Crystal, Symmetry, System, Theory, Remark, Result
Al3Ir, P63/mmc, "antisite disorder, long-range order parameter 0.75, where 1 is ordered and 0 random", PBEsol, the perfect host distorts too; the lattice partly rebuilt itself on relaxing, "atomic RMSD from ideal lattice sites 0.43 Å; largest principal strain against the perfect crystal at equal volume (in any cell, uncertain by up to 2 points) 3.0 %"
dihafnium silicide, I4/mcm, "vacancies created by randomly removing Si atoms, 6.2 per 100 lattice sites, or 19% of the Si sites", PBEsol, -, "atomic RMSD from ideal lattice sites 0.05 Å; largest principal strain against the perfect crystal at equal volume (in any cell, uncertain by up to 2 points) 1.9 %"
RhSi, Pnma, "randomly placed interstitial O atoms, 6.0 per 100 lattice sites", PBEsol, many defects may have changed form on relaxing, "atomic RMSD from ideal lattice sites 0.26 Å; largest principal strain against the perfect crystal at equal volume (in any cell, uncertain by up to 2 points) 1.5 %; average number of silicon atoms coordinating an interstitial 2.7; average number of rhodium atoms coordinating an interstitial 1"
titanium(IV) carbide, Fm-3m, "hydrogen atoms randomly occupying carbon lattice sites, 5.8 per 100 lattice sites, or 12% of the C sites", PBEsol, -, "atomic RMSD from ideal lattice sites 0.06 Å; largest principal strain against the perfect crystal at equal volume (in any cell, uncertain by up to 2 points) 0.2 %"
iridium, Fm-3m, "phosphorus atoms randomly occupying iridium lattice sites, 2.9 per 100 lattice sites", PBEsol, -, "atomic RMSD from ideal lattice sites 0.08 Å; largest principal strain against the perfect crystal at equal volume (in any cell, uncertain by up to 2 points) 0.2 %"
TaC, Fm-3m, "randomly placed Ta vacancies, 5.8 per 100 lattice sites, or 12% of the Ta sites", PBEsol, some light atoms bonded to each other, "atomic RMSD from ideal lattice sites 0.09 Å; largest principal strain against the perfect crystal at equal volume (in any cell, uncertain by up to 2 points) 0.2 %"
CuAl, C2/m, "copper atoms randomly occupying aluminum lattice sites, 6.0 per 100 lattice sites, or 12% of the Al sites", PBEsol, -, "atomic RMSD from ideal lattice sites 0.08 Å; largest principal strain against the perfect crystal at equal volume (in any cell, uncertain by up to 2 points) 1.3 %"
IrAl, Pm-3m, "copper atoms randomly occupying aluminum lattice sites, 2.8 per 100 lattice sites, or 6% of the Al sites", PBEsol, -, "atomic RMSD from ideal lattice sites 0.02 Å; largest principal strain against the perfect crystal at equal volume (in any cell, uncertain by up to 2 points) 0.1 %"